Computed values

We ran rev-vdW-DF2 on RhCl(PF3)2 adsorbed on CO-precovered Rh(211) with 7.3 CO per nm² (1.78 nm² of surface per periodic cell) (remark: this method missed its lab check on clean surfaces; it may split as it lands) and found that its ΔE_ads (negative for stable adsorption) is -3.14 eV.
We ran PBE0-D3(BJ)//ωB97X-D3(BJ) on the initial complex formed between SnCl2 and SiF2 in the gas phase en route to the insertion product Sn(SiClF2)Cl (spin multiplicity 1) (remark: not checked against measurements) and found that its enthalpy relative to the separated reactants at 298 K is -48.2 kJ mol⁻¹.
We ran one-shot HSE06 on r2SCAN+rVV10 orbitals and geometries on a Pca2_1 ZrO2 (100) slab in vacuum (6 cation layers) (c-axis polarization, clean 1×2 cell, 1 substitutional Ba on Zr and 1 O vacancy per 51 Å² cell, dopants at mid-thickness) (remark: not checked against measurements) and found that its solution energy per Ba from rock-salt (B1) BaO, precipitating monoclinic ZrO2 is 1.545 eV per Ba.
When rutile TiO2 with 2 Sc for Ti and 1 O vacancy in 8 formula units (lowest arrangement found, (101) film clamped to the lattice of SnO2, space group P1, the ideal rutile cell's axes) is calculated with r2SCAN+rVV10 (remark: not checked against measurements; the film keeps a shear from its dopants' order; undoped rutile TiO2 comes out much too soft; includes local shifts around the defects), the ionic dipole moment per unit volume from formal charges is 8.2 μC cm⁻².
We ran r²SCAN on Co at the Σ5 (310)[001] symmetric tilt grain boundary in fcc Ir (1.07 solute atoms/nm²) (remark: this method missed its lab check; the solute's site lies off the boundary plane) and found that its ΔE_seg of the lowest-energy segregation site vs. the most stable bulk Ir site (negative = favourable) is -0.04 eV.
We ran PBEsol on r2SCAN+rVV10 geometries on a free-standing (101) film of 5 cation layers cut from tetragonal (P42/nmc) Hf0.5Zr0.5O2 (indexed on a 3.6 × 3.6 × 5.2 Å cell, Hf and Zr in alternate planes, 1×2 cell, bare) (remark: not checked against measurements; it may have no barrier to the lower form; only metastable) and found that its γ_surf (mean of both faces) is 1.2 J m-2, its energy with respect to the bulk monoclinic (P21/c) phase is 441.6 meV per cation and its magnitude of the vacuum-level step across the film is 0.03 eV.
When Zn-doped AlP (F-43m, 7.6×10²⁰ cm⁻³, 3.12% of Al sites substituted) (neutral dopants in a periodic supercell, undoped r2SCAN lattice parameters, without SOC) is calculated with LAK on r2SCAN geometries (remark: not checked against measurements), the impurity scattering potential for holes (rms matrix element times cell volume) at q = 0.57 Å⁻¹ and 0.15 eV from the valence band edge is 70 eV Å³.
When a Ga atom (neighbours O at 1.87, 1.88, 2.12 and 2.16 Å; H at 1.59 Å; nearest metal Zn at 3.00 Å; 1.59 Å from the defect) at an O vacancy holding one H (charge +1; as H on metal; the missing O was bonded to 1 In and 2 Ga; nearest metals Ga at 1.8 Å, In at 2.3 Å, Zn at 2.8 Å, Zn at 2.8 Å and Zn at 3.1 Å) in amorphous In-Ga-Zn oxide (In:Ga:Zn = 1:2:1) is calculated with HSE06 on r2SCAN geometries (remark: such values missed their lab check; a learned potential made the glass), the ⁷¹Ga NMR quadrupolar coupling parameter C_Q is 31.0 MHz and the electric field gradient asymmetry parameter is 0.51.
When Mg on In's site next to O on P's site in zinc-blende InP (F-43m) (charge 0, atom: O with 1 Mg at 2.09 Å and 3 In at 2.33 Å, part of the defect) is calculated with r²SCAN, the ground-state q_Bader(O) is -1.27 e.
When the reaction Si3H8(g) → Si2H5* + SiH3* (dissociative adsorption; Si2H5 goes to the Ge rest atom and SiH3 to the Ge adatom) at an adatom and the nearest rest atom (bare Ge and bare Ge) on clean adatom-covered Ge(111)-(2×2) surface (cell cross-section 1.66 nm² parallel to the surface) is calculated with RPBE//r2SCAN+rVV10 (remark: not checked against measurements), the reactant adsorption energy (negative if bound) is 0.27 eV and the reaction energy from separated reactants to product is -0.45 eV.
We ran RPBE on the Ti monomer at an A step (square microfacet) on Ag(111) (remark: the adatom is metastable, as it's lower once it enters or rearranges the surface) and found that its E_step − E_terrace (adatom at the lower step edge) is -0.638 eV.
We ran r2SCAN on HSE06 geometries on the lithium–zirconium complex (Li_Ga–Zr_Ga) in beta-Ga2O3 (charge +1, spin 1, on the Ga site with 4 O at a mean 1.84 Å and the Ga site with 6 O at a mean 2.00 Å, about C1 symmetry) and found that its total spin-up minus spin-down population of the Ga atoms is -0.04 electrons, its total spin-up minus spin-down population of the Li atoms is -0.01 electrons, its total spin-up minus spin-down population of the O atoms is 2.05 electrons and its total spin-up minus spin-down population of the Zr atoms is 0.00 electrons.
We ran r2SCAN on HSE06 geometries on the chlorine–silicon complex (Cl_O–Si_Al) in α-Al2O3 (charge +1, spin 1/2, about C1 symmetry, nucleus: O with 3 Al at 1.80 to 1.94 Å, 2.42 Å from the atom with the most spin) (remark: this charge is never the stable one; in a test radical the isotropic part was over 25% off the all-electron value) and found that its isotropic hyperfine parameter a for ¹⁷O is -76.5 MHz and its anisotropic ¹⁷O hyperfine coupling constant b (A∥ = a + 2b) is -11.0 MHz.
We ran optB88-vdW on rev-vdW-DF2 geometries on an ordered monolayer of the sulfonic acid C12H26O3S (R-SO3H → RSO3* + H*, R = dodecyl, H* on a surface anion) on adsorbate-free monoclinic ZrO2(001) surface (3.73 molecules per square nanometre, with 1 in the computational cell) (remark: this kind of calculation missed its lab check; such changes were mostly too negative; the surface may rebuild to a lower form) and found that its work function change upon coating (vacuum level shift, no band bending) is -0.97 eV.
We ran HSE06 on r2SCAN geometries on an In atom (bonded to 5 O; 3.78 Å from the defect) at an O vacancy holding one H (charge -1; as H on metal; the missing O was bonded to 2 Ga and 1 Zn; nearest metals Zn at 1.6 Å, Ga at 1.7 Å, Ga at 1.9 Å, Ga at 3.2 Å and Ga at 3.2 Å) in amorphous In-Ga-Zn oxide (In:Ga:Zn = 1:4:1) (remark: such values missed their lab check, which had only other elements; a learned potential made the glass; metals trap two of the electrons, and in HSE06 such forms are almost never as stable as charge +1) and found that its quadrupole coupling constant C_Q of ¹¹⁵In is -310 MHz.
We ran r2SCAN+rVV10 on a shorted capacitor of polar (Pca21) Hf0.5Zr0.5O2 (001) on Ti-ended TiN(111) and under Pd(111) (8 cation planes thick, ordered alloy, rock-salt TiN and fcc Pd strained to fit the film, abrupt single-domain model, polarization counted from cubic fluorite, polarized away from the top interface) (remark: not checked against measurements; the top electrode is strained by up to 5.4%; the film became distorted at an interface) and found that its normalized out-of-plane polarization P/P_bulk in the middle of the film is 67 %.
When the elementary step AlI3* → AlI2* + I* on CoAl(110) (Al/Co termination, Cl precoverage 6.6 nm⁻²) (0.91 nm² of surface per periodic cell) is calculated with harmonic transition-state theory on rev-vdW-DF2 (remark: this method missed its lab check on clean surfaces' barriers; the saddle has no imaginary mode on a rigid slab; the layer rearranges into a higher form than its reference, and a lower one may exist; any barrier to entering the layer is left out; may be too fast, as any rise to the separated fragments isn't counted), the log10(reaction probability per collision from the gas) at 300 °C, site blocking by the layer ignored is -0.3.
When one C atom on free-standing graphene with one N_4V_2 centre (a divacancy whose 4 rim atoms are N) (at the saddle point for passage through the sheet) is calculated with r2SCAN+rVV10 (remark: changing places with one of the sheet's atoms may be far easier), the distance from the midplane of the sheet is 0.01 Å, the q_Bader(C) is 1.00 e, the magnetic moment in the PAW sphere of C is 0.00 μB, the smallest separation between the guest carbon and any nitrogen atom of the host sheet is 1.37 Å, the maximum displacement of the membrane atoms is 0.19 Å and the ΔE_def of the membrane is 1.11 eV.
When the reaction SiC(CH3)(NCH3)2* → Me-amd* + Si* on Ni/Si-terminated NiSi(010) (axes b < a < c) (Me-amd: N,N'-dimethylacetamidinate) is calculated with r2SCAN+rVV10//rev-vdW-DF2 (remark: the same calculation in rev-vdW-DF2 missed its lab check; the surface itself rearranges; a pose that displaces a surface atom is lower), the activation energy from the adsorbed reactant is 0.41 eV.
We ran PBE0-D3(BJ)/SMD//B3LYP-D4 on the wet-etch step in which OH⁻ breaks the Ge-Ge bond of Ge(OH)-Ge at a corner of a ten-atom germanium cluster terminated by H (cluster model of the (111) Ge face), in aqueous solution (direct reaction in 1 M etchant without forming an adduct, 3 extra explicit solvent waters) (remark: this method missed its lab check; the change with temperature is unreliable; ωB97M-V's barriers for Ge and SiGe are far above those from measured etch rates) and found that its common logarithm of the transition-state theory (TST) rate per bond per second in 1 molar etchant at 80 °C is -2.4.
We ran r²SCAN on a Ga atom (bonded to 4 O and 1 H; to 4 O without the defect; 1.73 Å from the defect) at an O vacancy holding one H (charge +1; as H on metal; the missing O was bonded to 1 In and 2 Ga; nearest metals Ga at 1.7 Å, Ga at 1.8 Å, In at 2.6 Å, Ga at 3.3 Å and In at 3.7 Å) in a-In-Ga-O (cation ratio In:Ga = 1:5) (remark: such values missed their lab check; a learned potential made the glass) and found that its ⁷¹Ga NMR quadrupolar coupling parameter C_Q is 16.5 MHz and its electric field gradient asymmetry parameter is 0.15.
When a Ga atom (bonded to 4 O; 3.82 Å from the defect) at an O vacancy holding two H (charge 0; as two H on metals; the missing O was bonded to 1 Ga and 2 Zn; nearest metals Ga at 1.8 Å, Zn at 2.0 Å, Zn at 2.1 Å, Zn at 2.8 Å and Zn at 3.7 Å) in a-Ga-Zn-O (cation ratio Ga:Zn = 1:1) is calculated with r²SCAN (remark: not checked against measurements; a learned potential made the glass; with the core hole its sign may differ), the initial-state Ga 1s core-level shift (CLS) from the mean Ga binding energy in the defect-free film is 0.40 eV and the Ga 1s BE shift (initial state only, same atom, defective minus pristine) is 0.16 eV.
We ran r2SCAN+rVV10 on the etch step (*N)2(*NH)Si(NH2) + HF(g) + HF(g) → (*N)2(*NH)SiF + HF(g) + NH3(g) (HF replacing NH2, with a second HF as the proton's relay) on amorphous Si3N4 with 4.3 NH2 and 4.3 NH per nm² (at the Si that starts bonded to N at 1.71, N at 1.71, N at 1.81 and N at 1.85 Å, whose 1.71 Å bond breaks, 1.16 nm² cell) (remark: one patch of a glass that a learned potential made; one site of one small amorphous model; the surface is metastable, as it has a lower form) and found that its highest occupied orbital energy of the initial slab on the absolute vacuum scale is -4.52 eV and its E_LUMO − E_vac of the slab before reaction is -0.78 eV.
We ran r2SCAN molecular dynamics on the recoil ejection of HfF2 from the surface of reconstruction of clean monoclinic HfO2(001) in which 2 F were then put in place of O at 2.8 per nm² (single trajectory, E_recoil = 21.6 eV, HfF2 with its bridging ligands kicked collectively along the outward normal, 4 Hf–O + 2 F–Hf bonds to the surface, Hf depth 1.21 Å below the top atom, cell area 1.06 nm², 0 K, leaving fragment = kicked atoms + ligands still attached − any lost) and found that its rise of the leaving fragment at t = 113.37 fs is 3.51 Å, its rise of the leaving fragment at t = 140.59 fs is 4.04 Å, its rise of the leaving fragment at t = 169.65 fs is 4.53 Å and its rise of the leaving fragment at t = 201.2 fs is 5.01 Å.
When dissolved Zn in Ti2N (P42/mnm) (rich limits set by the pure elements or spontaneous vacancies, ignoring other compounds) is calculated with RPBE on r2SCAN geometries (remark: not checked against measurements), the equilibrium activation energy for diffusion by the interstitial mechanism, relative to its most stable site (Ti-rich limit) is 0.99 eV and the equilibrium activation energy for diffusion by the interstitial mechanism, relative to its most stable site (N-rich limit) is 2.76 eV.
When interstitial C next to interstitial O in 4H-SiC (P63mc) (4H polytype, charge -2, C1 symmetry, local vibrational mode: the 3rd highest of 4 found about its light atoms, mainly a stretch of C-O) is calculated with RPBE at r2SCAN's lattice (remark: may lie within the host's longitudinal optical band), the harmonic wavenumber is 994 cm^-1.
We ran HSE06 on r2SCAN geometries on an O atom (bonded to 2 Ga and 1 Zn at 1.86 to 1.98 Å) in a-Ga-Zn-O (cation ratio Ga:Zn = 2:1) (no defects, quench #7) (remark: such values missed their lab check; a learned potential made the glass) and found that its C_Q (e²qQ/h) of ¹⁷O is 7.06 MHz.
When an ordered monolayer of the carboxylic acid C7H6O2 (R-COOH → RCOO* + ½ H2, R = phenyl) on bare Au(111) is calculated with BEEF-vdW on rev-vdW-DF2 geometries (remark: this kind of calculation missed its lab check; without the herringbone reconstruction), the surface density that minimises the energy per adsorbed molecule (3.43, 3.92 and 4.58 compared) is 4.58 molecules/nm².
We ran GGA-PBEsol on randomly placed interstitial B atoms in CuAl2 (I4/mcm) (11.9 defects per 100 lattice sites) (remark: the interstitials may not be on their most stable site) and found that its typical nearest-neighbor distance d(B–B) is 3.44 Å, its typical separation of B from its nearest Cu neighbour is 2.18 Å, its typical separation of B from its nearest Al neighbour is 2.10 Å, its typical nearest-neighbor distance d(Cu–Cu) is 2.43 Å, its typical separation of Cu from its nearest Al neighbour is 2.48 Å and its typical nearest-neighbor distance d(Al–Al) is 2.73 Å.
When a C atom (in a molecule with no bond to the surface; bonded to 4 C) of intact adsorbed tBuCOOH on α-cristobalite SiO2(101) with OSiMe3 and OH coverages of 2.4 and 2.4 nm⁻² (surface coverage 0.61 nm⁻²) is calculated with r2SCAN ΔSCF on r2SCAN+rVV10 geometries (remark: its lab check passed, but had no case like this; one of several forms of this termination; at best metastable, as a reacted form is lower), the C 1s binding energy (referenced to the vacuum level of the adsorbate-free surface, calibrated to one measured line) is 290.54 eV.
When the aqueous cleavage of the Ge-O bond of Ge(GeH3)3-OH (a cluster model of germanium) by OH⁻ (plus 3 explicit H2O, etchant conc. 1 M, proceeding associatively) is calculated with LC-ωPBE-D3(BJ)/SMD//B3LYP-D4 (remark: this method missed its lab check; rough, as its top isn't a saddle), the largest free energy barrier at 25 °C measured from the reactants or any preceding minimum is 40.4 kJ mol⁻¹ and the common logarithm of the transition-state theory (TST) rate per bond per second in 1 molar etchant at 25 °C is 5.7.
We ran r²SCAN on an O atom (bonded to 3 Ga; 2.47 Å from the defect) at interstitial H (charge -1; as H on metal; nearest metals Ga at 1.6 Å, Ga at 2.1 Å, Ga at 2.5 Å, Ga at 3.0 Å and Ga at 3.7 Å) in a-Ga-Zn-O (cation ratio Ga:Zn = 5:1) (remark: not checked against measurements; a learned potential made the glass; usually not the lowest form at this charge; includes a lasting rearrangement of the glass; without the cell's charged background, about 0.2 eV higher per unit of positive charge; with the core hole its sign may differ) and found that its initial-state O 1s core-level shift (CLS) from the mean O binding energy in the defect-free film is 0.23 eV and its O 1s BE shift (initial state only, same atom, defective minus pristine) is 0.11 eV.